First-principles data

At the r²SCAN+U level, tetragonal Ca2NiO4 (I4/mmm) shows a theoretical band gap of 0.0 eV.
At the r²SCAN+U level, orthorhombic Ba4Y2Fe2O11(1 1 0) (Pmc21) (O termination above 2 O, from the bulk band edges) shows a CBM depth below vacuum of 4.0 eV.
At the r2SCAN level, orthorhombic CsZn2HP2O8(1 1 0) (Cmce) (O (out of PO) termination above O, P (out of PO) and O) shows an outward shift δz of outer O atoms with respect to mid-slab of -0.76 angstrom.
At the r2SCAN level, cubic Al3TiN4(1 0 0) (Pm-3m) (AlTiN2 termination above Al2N2) shows an E_vac − EF of 1.8 eV.
According to r2SCAN, trigonal Li3LaAs2(0001) (P-3m1) (a half layer of Li termination above Li and As) has a tensile surface stress τ averaged over in-plane directions of 0.2 N/m.
At the DD-RSH-CAM level, a N(Te) center in monoclinic Cu2CdSiTeSe3 (Cm) shows an ε(0/-1) − Ev of 0.06 eV and an Ec − ε(0/-1) of 1.72 eV.
At the r²SCAN+rVV10 with HSE06 band edges level, Li on Cd's site in MgCd3Se4 (P-43m) (remark: further charges may be stable) shows an E_ZPL (electron capture, initial charge 0) of 1.68 eV, a relaxation energy E_rel (electron capture, initial charge 0) of 0.62 eV, a mean phonon energy of the q → q − 1 electron-capture transition with q = 0 of 21 meV, a Huang–Rhys factor S (lower bound, electron capture, q = 0) of 29.7, a classical CC-diagram barrier to nonradiative electron trapping by a defect of charge 0 of 0.46 eV and a PL peak position for radiative electron capture by the 0 charge state of 1.06 eV.
At the r²SCAN with HSE06 band edges level, a P(N) center in 4H-AlN (site at 0 0 0.31, multiplicity 2, Wyckoff letter a) shows a FWHM at 300 K of the luminescence from electron capture by a centre of charge +1 of 0.56 eV.
According to HSE06 on a learned potential's paths, Zn vacancy migration in cation-ordered wurtzite Zn3WN4 (ion charge: 2, path: the easiest) has a migration barrier Em of 1.25 eV.
At the HSE06 level, interstitial O in alpha-Al2O3 (R-3c) shows an ε(+1/0) − Ev of 1.23 eV, an Ec − ε(+1/0) of 6.88 eV, an ε(0/-2) − Ev of 4.26 eV and an Ec − ε(0/-2) of 3.84 eV.
At the r2SCAN level, orthorhombic GaVO4(1 1 2) (Cmcm) (2 O termination above O) shows a surface formation energy of 0.6 J m⁻².
According to r2SCAN, tetragonal Sc5Rh4Si10(2 2 1) (P4/mbm) (2 Si termination above Sc and, on the other side, ScSi4 termination above 3 Si) has a surface energy averaged over both terminations of 1.54 J m⁻² and a directionally averaged mean tensile surface stress f of 1.1 N/m.